[the study of a defect in HSE06 (with r2SCAN's lattice and size correction)] Ga4BaO7 (C2/c), Ga-site As: defect's donor level by HSE06, below the conduction-band bottom = 1.96 eV, defect's deepest level by HSE06, from the nearer band edge = 1.96 eV
[DFT (r2SCAN)] AuPd (I41/amd): bulk modulus = 169 GPa
[DFT (r2SCAN)] OsMoTa2 (Fm-3m): surface energy of the lowest termination of the easiest face = 2.93 J/m², work function of the lowest termination of the easiest face = 4.82 eV
[r2SCAN+rVV10] NbSeS (Pnnm) (remark: the magnetic order is undecided): largest atomic moment = 0.45 μB, magnetisation = 0.15 T, size of the spin polarisation at Fermi level = 67 %, lead of parallel spins over the best other order = 0.0 meV per magnetic atom
[r2SCAN+rVV10] BiPt2Sb (P-6m2), (11-20) slab: work function = 4.6 eV
[DFT (r2SCAN)] Au31NaS16 (R-3m), (0001) slab: surface energy = 0.5 J/m²
[r2SCAN+rVV10] CaLu2O4 (Pnma): shear modulus = 76 GPa, Young's modulus = 189 GPa
[DFT (r2SCAN)] SrPd4Si4 (I4/m), (310) surface: work function = 3.9 eV